DFT results

Compound; Symmetry; Theory; Calculated E_g,dir − E_g (G0W0, no excitonic effects) [eV]
AlNbO6Sr2; Fm-3m; G0W0@r2SCAN; 0.00
BaCl6Rb2; P-1; G0W0@r2SCAN; 0.00
CaO3Sb; R3; G0W0@r2SCAN; 0.33
BBa3O3Sb; P63/mmc; G0W0@r2SCAN; 0.04
Mo2O8Zr; C2/c; G0W0@r2SCAN; 0.12
Ca4CdO5; I4/m; G0W0@r2SCAN; 0.43
InO6Y3; R-3; G0W0@r2SCAN; 0.16
(C6H13N2)(H2AsO4)·H2O; P-1; G0W0@r2SCAN; 0.04
N8Si5Sr2; Pmn21; G0W0@r2SCAN; 0.04
ordered CdSe0.25S0.75; P-43m; G0W0@r2SCAN; 0.00
Ba2NF; R-3m; G0W0@r2SCAN; 0.00
Br4RbY; C2/c; G0W0@r2SCAN; 0.06